DFT results

Crystal & Space group & Case & Functional & Remark & Defect formation energy [eV] \\
\hline
NbW3Se6Te2 & P3m1 & neutral Nb-on-Te antisite (site 1 of 2), 36-atom cell, from the pure elements & hybrid DFT (HSE06) & doubtful: it includes the strain energy of another functional's geometry & 2.77 \\
Fe2Pt4Ni3 & C2/m & neutral vacancy on the Ni sublattice (next to 4 Fe and 8 Pt), 36-atom cell, from the pure elements & MACE-MPA-0 (machine-learned potential) & - & 1.09 \\
Ir3InAl2 & P4/mmm & neutral N interstitial, 24-atom cell, from the pure elements & r²SCAN-L & doubtful: it includes the strain energy of another functional's geometry & 2.94 \\
TeAsI & C2/m & neutral Li interstitial, 36-atom cell, from the pure elements & HSE06+D3(BJ) & doubtful: it includes the strain energy of another functional's geometry & -1.24 \\